First-principles data

- amorphous Al2O3 on amorphous SiO2, O atom (bonded to 3 Al at 1.79 to 1.90 Å; 3.4 Å from the defect's centre; 3.8 Å into the amorphous Al2O3 from the other interface) at an O vacancy (charge +2; 4.4 Å into the amorphous Al2O3 from the interface) in a stack: r²SCAN ΔSCF on HSE06 geometries (remark: atoms' shifts narrowly missed their lab check; one small model of the interface; includes a wider rearrangement of the stack) O 1s core-electron binding energy shift (ΔCEBE), zeroed at the interior average of the amorphous Al2O3 film without the defect 1.18 eV
- amorphous indium gallium oxide with an atomic In:Ga ratio of 2:1, O atom (of a hydroxyl; neighbours In at 2.23 Å (which has 6 O), In at 2.26 Å (5 O); H at 0.971 Å; 0.97 Å from the defect) at interstitial H (charge +1; as a hydroxyl; nearest metals In at 2.6 Å, In at 2.6 Å, In at 2.8 Å, Ga at 2.8 Å and Ga at 3.0 Å): LAK ΔSCF on r²SCAN geometries (remark: a learned potential made the glass; without the cell's charged background, about 0.2 eV higher per unit of positive charge) O 1s binding energy relative to the average for oxygen in the defect-free film 1.41 eV
- zircon-type HfSiO4, (La_Hf–Ti_Hf) defect complex, charge -1, atom: O with 1 Si at 1.62 Å, 1 Ti at 2.03 Å and 1 La at 2.34 Å, 2.0 Å from the defect: HSE06 ΔSCF on r²SCAN geometries (remark: such values missed their lab check) ΔBE(O 1s) vs. defect-free bulk -0.67 eV
- amorphous indium zinc oxide with an atomic In:Zn ratio of 1:2, O atom (of those within 4 Å) whose 1s level changes most at interstitial H (charge -1): r²SCAN ΔSCF (remark: not checked against measurements; a learned potential made the glass; without the cell's charged background, about 0.2 eV higher per unit of positive charge; some sites may ionize in a larger cell; some sites aren't minima in HSE06; some sites include a lasting rearrangement of the glass; most sites probably have a lower form) O 1s BE shift vs. the defect-free film's O mean (average of 28 sites) -0.29 eV, lowest O 1s core-level shift among 28 sites, relative to the mean O 1s binding energy of the defect-free film -1.07 eV, O 1s core-level binding energy shift relative to the O average in the defect-free film (maximum over 28 sites) 0.46 eV, O 1s core-level binding energy shift relative to the O average in the defect-free film, averaged over the 10 sites bonded to 2 In and 2 Zn -0.25 eV, O 1s XPS binding-energy shift from the element's average in the defect-free film (mean over the 3 sites 3-fold coordinated by In) -0.85 eV, O 1s core-level binding energy shift relative to the O average in the defect-free film, averaged over the 8 sites bonded to 1 In and 3 Zn -0.16 eV
- amorphous In-Zn oxide (In:Zn = 2:1), O atom (of a hydroxyl; neighbours Zn at 1.96 Å (which has 4 O), Zn at 1.97 Å (4 O), In at 2.46 Å (5 O); H at 0.973 Å; 0.97 Å from the defect) at interstitial H (charge -1; as a hydroxyl; nearest metals Zn at 2.3 Å, Zn at 2.4 Å, Zn at 2.7 Å, In at 2.7 Å and In at 3.0 Å): HSE06 ΔSCF on r²SCAN geometries (remark: a learned potential made the glass; it may ionize in a larger cell; metals trap two of the electrons, and in HSE06 such forms are almost never as stable as charge +1; without the cell's charged background, about 0.2 eV higher per unit of positive charge) O 1s binding energy relative to the average for oxygen in the defect-free film 1.83 eV
- amorphous Al2O3 on amorphous InGa3Zn2O8, O atom (bonded to 3 Al at 1.79 to 1.97 Å; 3.6 Å from the defect's centre; 2.5 Å into the amorphous Al2O3 from the interface) at an O vacancy with added 2 H (charge +2; 0.1 Å into the amorphous Al2O3 from the interface) in a stack: PBEsol ΔSCF on HSE06 geometries (remark: atoms' shifts narrowly missed their lab check; one small model of the interface; includes a wider rearrangement of the stack) change in the same atom's O 1s binding energy on introducing the defect 0.38 eV, contribution of initial-state effects to the oxygen 1s XPS shift compared with the same atom without the defect 0.45 eV, contribution of final-state screening to the oxygen 1s XPS shift compared with the same atom without the defect -0.07 eV
- non-crystalline InGaZnO4 formed by cooling at 3 kelvin per picosecond, O atom (neighbours Ga at 1.84 Å (which has 4 O), Zn at 1.94 Å (3 O), In at 2.19 Å (5 O), In at 2.50 Å (5 O); H at 2.25 Å; 2.25 Å from the defect) at an O vacancy holding one H (charge -1; as H on metal; the missing O was bonded to 2 In and 1 Zn; nearest metals In at 1.8 Å, In at 1.9 Å, Zn at 2.2 Å, Ga at 3.3 Å and Zn at 3.5 Å): r²SCAN ΔSCF (remark: not checked against measurements; a learned potential made the glass; it may ionize in a larger cell; metals trap two of the electrons, and in HSE06 such forms are almost never as stable as charge +1; without the cell's charged background, about 0.2 eV higher per unit of positive charge) O 1s binding energy relative to the average for oxygen in the defect-free film -0.24 eV
- amorphous indium gallium oxide with an atomic In:Ga ratio of 1:5, O atom (neighbours Ga at 1.88 Å (which has 5 O), Ga at 1.88 Å (4 O), Ga at 2.06 Å (5 O)), no defects, quench #5: r²SCAN ΔSCF (remark: not checked against measurements; a learned potential made the glass) O 1s binding energy relative to the average for oxygen in the defect-free film -0.25 eV